Simulation summary

r2SCAN on HSE06 geometries gives interstitial O next to interstitial O in alpha-quartz SiO2 [P3221] (charge +1, spin 1/2, about C2 symmetry, nucleus: O with 1 O at 1.16 Å, part of the defect and with the most spin, mean of 2 alike) (remark: in a test radical the isotropic part was over 25% off the all-electron value) an isotropic ¹⁷O hyperfine coupling a of -52.9 MHz and an axial ¹⁷O hyperfine coupling b (A∥ = a + 2b) of -88.2 MHz.

HSE06 gives a Co interstitial defect in monoclinic hafnia [P21/c, No. 14] (charge +1, spin 1, about Ci symmetry, nucleus: O with 4 Hf at 2.16 to 2.26 Å, 3.1 Å from the atom with the most spin, mean of 2 alike) an isotropic ¹⁷O hyperfine coupling a of 0.59 MHz, an axial ¹⁷O hyperfine coupling b (A∥ = a + 2b) of -0.28 MHz, a quadrupole coupling eQVzz/h of ¹⁷O of -0.59 MHz, a field-gradient asymmetry η of 0.78, a net spin on the atom (in its Voronoi cell) of -0.003 electrons and a net p spin on the atom (in its PAW sphere) of -0.001 electrons.

DD-PBE0 on HSE06 geometries gives a C atom occupying an O lattice site paired with a H interstitial defect in α-aluminum oxide (charge 0, spin 1/2, about C1 symmetry, nucleus: O with 4 Al at 1.86 to 1.99 Å, 2.81 Å from the atom with the most spin) an isotropic ¹⁷O hyperfine coupling a of -17.2 MHz, an axial ¹⁷O hyperfine coupling b (A∥ = a + 2b) of -5.53 MHz, a quadrupole coupling eQVzz/h of ¹⁷O of 2.41 MHz and a net spin on the atom (in its Voronoi cell) of 0.032 electrons.

r2SCAN on HSE06 geometries predicts that an O vacancy in zircon-type hafnium silicate (charge +1, spin 1/2, about Cs symmetry, nucleus: O with 1 Si at 1.66 Å and 2 Hf at 2.14 to 2.26 Å, 3.88 Å from the atom with the most spin) (remark: this charge is never the stable one; in a test radical the isotropic part was over 25% off the all-electron value) has an isotropic ¹⁷O hyperfine coupling a of -10.2 MHz and an axial ¹⁷O hyperfine coupling b (A∥ = a + 2b) of -1.83 MHz.